DFT results

compound; system; method; newly formed Al–O bond distance in the final state [Å]; newly formed H–O bond distance in the final state [Å]
α-cristobalite SiO2(101) with 4.9 single silanols per nm²; "reaction O-AlMe(OH)* + H2O → O-Al(OH)2* + CH4 (co-reactant's ligand exchange; following O-H* + AlMe3 → O-AlMe2* + CH4 and then O-AlMe2* + H2O → O-AlMe(OH)* + CH4; the grafted Al is bonded to one O and one OH of the surface), 1.63 nm² cell"; r2SCAN+rVV10; 1.72; 0.98